Simulation summary

- FeNiAl2 [P4/mmm]: DFT (r2SCAN) hyperbolic window width 0.00 eV, average imaginary part of the interband relative permittivity (800–2500 nm) 27
- orthorhombic Mo₂Ti [Fmmm]: DFT (r2SCAN) hyperbolic window width 0.00 eV, average imaginary part of the interband relative permittivity (800–2500 nm) 39
- tetragonal Zn₃Au₄AgLa₂ [P-4m2]: DFT (r2SCAN) hyperbolic window width 0.00 eV, average imaginary part of the interband relative permittivity (800–2500 nm) 45
- tetragonal Zn₃La₂Sr [P4/mmm]: DFT (r2SCAN) hyperbolic window width 0.00 eV, average imaginary part of the interband relative permittivity (800–2500 nm) 39
- rhombohedral yttrium monoxide [R-3m]: DFT (r2SCAN) hyperbolic window width 0.94 eV, average imaginary part of the interband relative permittivity (800–2500 nm) 12
- hexagonal In₃IrNi₂Mg₃ [P-62m]: DFT (r2SCAN) hyperbolic window width 0.00 eV, average imaginary part of the interband relative permittivity (800–2500 nm) 39
- Ca2Mg3Pd4 [Cmce]: DFT (r2SCAN) hyperbolic window width 0.00 eV, average imaginary part of the interband relative permittivity (800–2500 nm) 47
- monoclinic W₂NbTa₆ [C2/m]: DFT (r2SCAN) hyperbolic window width 0.00 eV, average imaginary part of the interband relative permittivity (800–2500 nm) 38
- hexagonal ZnPdSc [P-62m]: DFT (r2SCAN) hyperbolic window width 0.00 eV, average imaginary part of the interband relative permittivity (800–2500 nm) 45
- Ti6CN [P-31c]: DFT (r2SCAN) hyperbolic window width 0.00 eV, average imaginary part of the interband relative permittivity (800–2500 nm) 36
- tetragonal SnPt₆Pd [P4/mmm]: DFT (r2SCAN) hyperbolic window width 0.00 eV, average imaginary part of the interband relative permittivity (800–2500 nm) 51
- Er2Au [Pnma]: DFT (r2SCAN) hyperbolic window width 0.00 eV, average imaginary part of the interband relative permittivity (800–2500 nm) 27